First-principles data

Q: What does r²SCAN give for LiCa3Si2N5 in C2/c?
A: The optical dielectric constant calculated with r2SCAN is 4.73.

Task: estimate the r²SCAN result for MnFe2Ge3 in Cmmm.
Answer: elastic shear modulus 73 GPa and modulus of elasticity 178 GPa